Calculated properties

Formula; Space group; Case; Functional; Remark; Result
hexagonal Zr3C2Si; P6_3/mmc, No. 194; neutral interstitial oxygen atom (O_i), 36-atom host supercell, chemical potentials taken from the elemental phases; DFT-HSE06; doubtful: it includes the strain energy of another functional's geometry; energy of formation -2.99 eV
NiNb2S4Te2; C2/m; -; DFT-r2SCAN; -; calculated bandgap energy 0.00 eV
orthorhombic Ag2SeO4(001) surface; Fddd, No. 70; 12.5 Å thick layer; DFT-PBEsol; -; E_vac − E_VBM 6.30 eV
monoclinic Y5CS5(010) surface; C2/m, No. 12; 8.1 Å thick layer; HISS; -; calculated bandgap energy 0.00 eV
BaNi2Si; Pmmn; (100) surface, 8.0 Å film; MACE-MPA-0 (machine-learned potential); -; surface formation energy 0.97 J/m^2
monoclinic IrAsTe; P2_1/c, No. 14; neutral interstitial iridium (Ir_i), 24-atom host supercell, chemical potentials taken from the elemental phases; DFT-PBEsol; -; energy of formation 3.19 eV
CdHg5SeTe5; P1; I substituting for Te (site 1 of 5), 1 in 10; DFT-r2SCAN; -; "unit cell dimension a 4.667 Å; lattice parameter b 8.032 Å; c lattice constant 12.20 Å; mean dopant-site bond length (CN = 4) 3.208 Å; change in cell volume per atom 2.381 %"
monoclinic Sn5Ge8C; Cm, No. 8; -; r2SCAN0; -; calculated energy of the lowest unoccupied state relative to the highest occupied state 0.092 eV